First-principles data

Within r2SCAN, Gd2TeO6 [P212121, #19] is found to have a distance to the next valence band of its spin of 0.00 eV.
Within r2SCAN+U, Mg2V(PO4)(P2O7) [P21/c] is found to have a distance to the next valence band of its spin of 0.00 eV and a distance to the valence top of the other spin of 1.33 eV.
Within r2SCAN+U, Ti6Sr2O13 [C2/m, #12] is found to have a distance to the next valence band of its spin of 0.04 eV.
ScMnBa2S5 [Cmc21, #36] was studied in r2SCAN+rVV10, where its distance to the next valence band of its spin equals 0.00 eV.
FeLiCs3O4 [Cc, #9] was studied in r2SCAN+U, where its distance to the next valence band of its spin equals 0.24 eV.
Within r2SCAN, Y2GdSbO7 [Cmcm, #63] is found to have a distance to the next valence band of its spin of 0.13 eV.
Within r2SCAN+U, KFeBP2O9H [P21/c, #14] is found to have a distance to the next valence band of its spin of 0.00 eV.
BeGdCsS3 [Cmcm, #63] was studied in r2SCAN+rVV10, where its distance to the next valence band of its spin equals 0.00 eV.
Within r2SCAN, MnGe13Si17P [Pm, #6] is found to have a distance to the next valence band of its spin of 0.00 eV.
Fe2BaCsBr8 [P1, #1] was studied in r2SCAN+U+rVV10, where its distance to the next valence band of its spin equals 0.58 eV.
MnCaBaSe3 [Cmcm, #63] was studied in r2SCAN+rVV10, where its distance to the next valence band of its spin equals 0.00 eV.
Within r2SCAN, PdCuP2O7 [C2, #5] is found to have a distance to the next valence band of its spin of 0.00 eV.
BaCo2(PO4)2·H2O [C2, #5] was studied in r2SCAN+U, where its distance to the next valence band of its spin equals 0.01 eV.
Cu3YSr2O6 [P4/mmm, #123] was studied in r2SCAN, where its distance to the next valence band of its spin equals 0.00 eV.
NpCa2K2O6 [C2/m, #12] was studied in r2SCAN, where its distance to the next valence band of its spin equals 0.97 eV and its distance to the valence top of the other spin equals 0.84 eV.
MgZn2Mn3O8 [P1] was studied in r2SCAN+U, where its distance to the next valence band of its spin equals 0.06 eV.